Calculated properties

When the step in which adsorbed HCOOH and adsorbed Cl react to give adsorbed HCOO and adsorbed HCl on Ru(0001) is calculated with rev-vdW-DF2 (remark: this method missed its lab check), the ΔE‡ from the separately adsorbed reactants is 0.95 eV. When the reaction Mo(C6H6)* + O* → Mo* + cyclo[CH(O)CHCHCHCHCH]* on Mo(321) is calculated with optB88-vdW//rev-vdW-DF2 (remark: the same calculation in rev-vdW-DF2 missed its lab check; the barrier may be far too high, as the path may not begin at the reactant's lowest pose; only an estimate, as no saddle converged), the ΔE‡ from the separately adsorbed reactants is 2.39 eV.